DFT results

r2SCAN meta-GGA gives the perfect screw dislocation in indium arsenide (InAs) [No. 216] (Burgers vector 1/2⟨110⟩, line along ⟨110⟩, core structure: shuffle set, in the middle of a six-membered ring, dipole array with cores 21 Å apart) (remark: not checked against measurements; the cell has little or no gap, so it may not be converged) a lower end of the bond-angle range in the core region of 89 degrees and an upper limit of the bond-angle range at the core of 133 degrees.
r2SCAN meta-GGA predicts that the Frank partial of interstitial type in gallium phosphide (GaP) [No. 216] ((111) stacking fault bounded by 1/3⟨111⟩ partials running along ⟨110⟩, minimum-energy core found, arrayed dipoles with a core-to-core spacing of 19 Å) (remark: not checked against measurements; the cell has little or no gap, so it may not be converged) has a minimum bond angle at the P core of 76 degrees and an upper limit of the bond-angle range at the P core of 162 degrees.
r2SCAN meta-GGA gives the Frank partial of vacancy type in boron arsenide (BAs) [No. 216] (Burgers vector 1/3⟨111⟩, line along ⟨110⟩, fault plane (111), core structure: 5/7 ring, with every atom fourfold, dipole array with cores 14 Å apart) (remark: not checked against measurements; the cell has little or no gap, so it may not be converged) a minimum bond angle at the As core of 83 degrees and an upper limit of the bond-angle range at the As core of 139 degrees.
r2SCAN meta-GGA predicts that the perfect 60° dislocation in aluminum phosphide (AlP) [No. 216] (Burgers vector 1/2⟨110⟩, line along ⟨110⟩, glide plane (111), core structure: shuffle set, with a fivefold column, dipole array with cores 18 Å apart) (remark: not checked against measurements) has a minimum bond angle at the Al core of 76 degrees, an upper limit of the bond-angle range at the Al core of 147 degrees, a minimum relative change in atomic Voronoi volume at the Al core, relative to bulk of -8.2 % and a most positive relative deviation of an atom's Voronoi cell volume from its bulk value at the Al core of 6.5 %.
r2SCAN meta-GGA predicts that the perfect screw dislocation in boron nitride (BN) [No. 216] (slip vector 1/2⟨110⟩, dislocation line ∥ ⟨110⟩, minimum-energy core of those found, 13 Å between the two cores of the dipole) (remark: not checked against measurements) has a lower end of the bond-angle range in the core region of 99 degrees, an upper limit of the bond-angle range at the core of 122 degrees, a lower bound of the signed atomic volume change (Voronoi, vs. bulk) at the core of -1.1 % and an upper limit of the per-atom Voronoi volume change with respect to the perfect crystal, core region of 11.2 %.
r2SCAN meta-GGA gives the perfect 60° dislocation in gallium antimonide (GaSb) [No. 216] (Burgers vector 1/2⟨110⟩, line along ⟨110⟩, glide plane (111), core structure: glide set, with a 5/7 ring and a single period, dipole array with cores 21 Å apart) (remark: not checked against measurements) a minimum bond angle at the Sb core of 82 degrees, an upper limit of the bond-angle range at the Sb core of 139 degrees, a minimum relative change in atomic Voronoi volume at the Sb core, relative to bulk of -6.8 % and a most positive relative deviation of an atom's Voronoi cell volume from its bulk value at the Sb core of 11.2 %.
r2SCAN meta-GGA predicts that the basal 90° Shockley partial in zinc oxide (ZnO) [No. 186] (b = 1/3⟨1-100⟩, line direction ⟨11-20⟩, slip plane (0001), lowest-energy core structure found, dislocation dipole array with core separation 15 Å) (remark: not checked against measurements; the cell has little or no gap, so it may not be converged) has a minimum bond angle at the Zn core of 92 degrees and an upper limit of the bond-angle range at the Zn core of 128 degrees.
r2SCAN meta-GGA gives the Frank partial of interstitial type in ZnS [F-43m] (Burgers vector 1/3⟨111⟩, line along ⟨110⟩, fault plane (111), lowest core structure found, dipole array with cores 19 Å apart) (remark: not checked against measurements) a minimum bond angle at the S core of 88 degrees, an upper limit of the bond-angle range at the S core of 128 degrees, a minimum relative change in atomic Voronoi volume at the S core, relative to bulk of -9.9 % and a most positive relative deviation of an atom's Voronoi cell volume from its bulk value at the S core of 9.3 %.